Crystal & System & Functional & Remark & Shortest bond length W-C [Å] & Longest bond length W-C [Å] & Shortest bond length W-Ir (to the surface) [Å] & Longest bond length W-Ir (to the surface) [Å] & Height above the adsorbate-free surface's top heavy atom [Å] \\
\hline
adsorbate-free Ir (111) facet & W atom (in C4O4W; bonded to 4 C, and to 3 Ir of the surface) of the adsorbed product of the step W(CO)5* → W(CO)4* + CO* (earlier: W(CO)6 dissociates at its bond to CO), coverage 0.98 per nm² & r2SCAN+rVV10 & the product may have lower forms & 1.99 & 2.05 & 2.64 & 3.01 & 2.3 \\